## TaW₂ [Fmmm, orthorhombic]
DFT (PBEsol) results
mean atomic volume: 16 Å³/atom

## ordered CuSe₀.₅Te₀.₅ [Pmm2, orthorhombic], neutral Se-site vacancy (V_Se), 32-atom cell
r2SCAN+D3(BJ) results
N(E) within ~0.4 eV of EF: 0.453 states/eV per atom